First-principles data

Within WC, NiPtGeSi in Pm is found to have a density of states within about 0.2 eV of the Fermi energy of 0.352 states/eV per atom.
Within GGA-PBE, TiZrSi₄ in Amm2 (+1% biaxial (001) strain at constant perpendicular cell length) is found to have a density of states within about 0.2 eV of the Fermi energy of 0.248 states/eV per atom, an E_strain of 3.223 meV/atom and a mean biaxial stress (tension positive) of 3.371 GPa.
Within revTPSS, NiIrW₂ in Pmmm is found to have a density of states within about 0.2 eV of the Fermi energy of 0.694 states/eV per atom and a Fermi-surface average of v_F of 4.021 10⁵ m/s.
MoCrN₂ in P3̄m1 (ε_biax = -0.75% in the (112̄0) plane) was studied in GGA-PBE (remark: doubtful), where its density of states within about 0.2 eV of the Fermi energy equals 0.673 states/eV per atom, its Fermi-surface average of v_F equals 4.389 10⁵ m/s, its E_strain equals 2.518 meV/atom and its mean biaxial stress (tension positive) equals -5.824 GPa.
Within LAK, OsBC in P6̄m2 is found to have a density of states within about 0.2 eV of the Fermi energy of 0.617 states/eV per atom and a Fermi-surface average of v_F of 5.594 10⁵ m/s.
Within GGA-PBE, ZnCd₄O₅ in I4/m (remark: doubtful) is found to have a density of states within about 0.2 eV of the Fermi energy of 0.036 states/eV per atom.
hcp ruthenium metal was studied in rSCAN, where its density of states within about 0.2 eV of the Fermi energy equals 0.783 states/eV per atom and its Fermi-surface average of v_F equals 6.683 10⁵ m/s.
TaInSe₄ in P6̄m2 (at a pressure of 2 GPa) was studied in r2SCAN+D3(BJ), where its density of states within about 0.2 eV of the Fermi energy equals 0.760 states/eV per atom.
Al₄HfNa in Pm was studied in GGA-PBE, where its density of states within about 0.2 eV of the Fermi energy equals 0.499 states/eV per atom.
A freestanding sheet of TiZrS₂Se₂ was studied in GGA-PBE (remark: doubtful), where its density of states within about 0.2 eV of the Fermi energy equals 0.121 states/eV per atom.
Nb2VSi6 in C222 was studied in GGA-PBEsol, where its density of states within about 0.2 eV of the Fermi energy equals 0.447 states/eV per atom.
TaNb₂CN₂ in I4mm was studied in LDA, where its density of states within about 0.2 eV of the Fermi energy equals 0.435 states/eV per atom.